1. Sr/Ti co-substituted wurtzite GaN with cation-site fractions of 25% Sr and 25% Ti, no applied stress, one SQS realization with cell contents Ga<sub>24</sub>Sr<sub>12</sub>Ti<sub>12</sub>N<sub>48</sub>: DFT (LDA) (remark: not checked against measurements) cell length a 3.377 angstrom, c-axis length 5.289 angstrom